CoPtFeMn in Imm2, orthorhombic, -3.6% uniaxial strain parallel to [100] by LDA -> DOS within ~0.4 eV of EF 1.435 states/eV per atom, maximum local spin moment 2.110 μB
RuW in P4/nmm, tetragonal by r2SCAN -> V/N 14.9 Å3/atom
RuFe3Al4 in P4/mmm by PET-OMat-S (machine-learned potential) -> formation enthalpy -0.40 eV per atom
MgK2Rb2P2 in R-3m, rhombohedral by PBEsol -> Debye temperature ΘD from the average sound velocity 181.6 K
C6H18BGaO in P21/c, monoclinic, 2 GPa by rev-vdW-DF2 -> electron band mass 0.96 m_e
Ru2Mo2Si3Ge in P4mm, on the lattice of Co2Mo2Si3Ge by BEEF-vdW (remark: doubtful) -> DOS within ~0.2 eV of EF 0.611 states/eV per atom
Cs2RbTaS2Se2 in Cmm2 by PBEsol -> V/N 36.3 Å3/atom
AlZnV4C2 in P-6m2, hexagonal, +3% uniaxial strain parallel to [1-100] by r2SCAN -> DOS within ~0.2 eV of EF 0.586 states/eV per atom, strain energy Es 9.586 meV per atom, axial stress under uniaxial loading (tensile positive) 8.638 GPa